First-principles data

Ca2Ag2CuNi7 (Pm) by MS-PBEl -> DOS near E_F (about ±0.4 eV) 0.982 states/eV per atom